Computed values

tetragonal Na2NiH4 (I4/mmm, no. 139) by GGA-PBEsol → density of states within about 0.4 eV of the Fermi level 0.158 states/eV per atom
cubic CuIn2 (Fm-3m, no. 225) by GGA-PBEsol → bulk modulus 70 GPa
Zr2Co2Sn (P4/mbm) by PET-OMat-S (machine-learned potential) → shear modulus (Hill average) 55.38 GPa, Young's modulus (Hill average) 145.7 GPa, elastic constant C11 194.3 GPa, elastic constant C12 93.23 GPa, elastic constant C13 104.8 GPa, elastic constant C33 191.2 GPa
rhombohedral Y2Rh3Ge (R-3m, no. 166), Ca atom occupying an Y lattice site (CaY), 1 out of 8 by PET-OMat-S (machine-learned potential) → substitution energy 0.7 eV
tetragonal TiV2Co9 (P4/mmm, no. 123), neutral missing Co atom (Va_Co) (site 1 of 4), 48-atom simulation cell, with respect to the elemental phases by DFT-LDA (remark: doubtful: it includes the strain energy of another functional's geometry) → defect formation energy 2.3 eV
Zn2GeO4 (R-3), In substituting for Zn (site 1 of 2), 1 in 12 by r2SCAN meta-GGA (remark: doubtful) → substitution energy 1.4 eV
cubic Hf2Pd (Fd-3m, no. 227), neutral missing Pd atom (VPd), supercell size: 24 atoms by r2SCAN meta-GGA → density of states within about 0.4 eV of the Fermi level 0.995 states/eV per atom
Mg3CdTe4 (P-4m2), Bi substituting for Te (next to 2 Cd and 2 Mg), 1 in 16 by HSE06 hybrid DFT → calculated gap between filled and empty levels 0.000 eV
tetragonal Na2PdH4 (I4/mmm, no. 139), (100) face, slab thickness = 13.1 Å by HSE06 hybrid DFT → ionization potential 6.6 eV
rhombohedral Nb2WTiC4 (R3m, no. 160), (11-20) face, slab thickness = 7.7 Å by PET-OMAD-S (machine-learned potential) → surface energy 3.2 J/m²
rhombohedral LaH2Cl (R-3m, no. 166), 2D slab, layer number N = 1 by DFT-LDA → ionization potential 6.2 eV
SrAu2Sn2 (P4/nmm) by r2SCAN meta-GGA → energy of formation -0.6 eV per atom
Ru4CuAl5, (110)-oriented film, ~9 Å thick ({310} of the parent cubic lattice), outermost Ru replaced by Ni by GGA-PBEsol → mean distance to the nearest neighbour 2.480 Å, height between the outermost atoms 8.150 Å, distance from a replaced site to the nearest atom of the rest of the film 2.398 Å
β-Y2Si2O7 (C2/m, no. 12), Pb atom occupying a Si lattice site (PbSi), 1 out of 6 by PET-OMat-S (machine-learned potential) → substitution energy 7.6 eV
cubic Ti2C, La atom occupying a Ti lattice site (LaTi), 1 out of 32 by DFT-LDA → density of states within about 0.4 eV of the Fermi level 0.578 states/eV per atom
tetragonal LaRuGe3 (I4mm, no. 107), (100) face, slab thickness = 6.6 Å by HSE03+SOC (remark: doubtful: it includes the strain energy of another functional's geometry) → surface energy 1.2 J/m²
tetragonal MnCo3Ga4 (P4/mmm, no. 123) by r2SCAN meta-GGA (remark: doubtful) → density of states within about 0.4 eV of the Fermi level 0.424 states/eV per atom, spin polarisation near the Fermi level -7.06 %, largest spin moment on one atom 3.262 μB
monoclinic PtCu4Ag (C2/m, no. 12) by r2SCAN meta-GGA → volume 13 Å³ per atom
cubic KB6 (Pm-3m, no. 221), Se atom occupying a B lattice site (SeB), 1 out of 24 by PET-OMat-S (machine-learned potential) → substitution energy 0.1 eV
tetragonal Hf4FePt (P4/mcc, no. 124) by PET-OMat-S (machine-learned potential) → volume 19 Å³ per atom
ZrHg (P4/mmm), Ta substituting for Zr, 1 in 16 by vdW-DF → density of states within about 0.4 eV of the Fermi level 0.943 states/eV per atom
orthorhombic Pb4Se3Te (Imm2, no. 44), (100) face, slab thickness = 9.3 Å by DFT-LDA → calculated band gap 0.5 eV
HfMoS2TeSe (Imm2) by r2SCAN meta-GGA → energy of formation -1.0 eV per atom
orthorhombic Cs2AuSb (Cmcm, no. 63), As atom occupying a Sb lattice site (AsSb), 1 out of 8 by r2SCAN meta-GGA → lattice constant a 11.64 Å, lattice constant b 7.961 Å, lattice constant c 7.258 Å, mean distance from the doped site to its 2 nearest neighbours 2.493 Å, change in volume per atom -1.620 %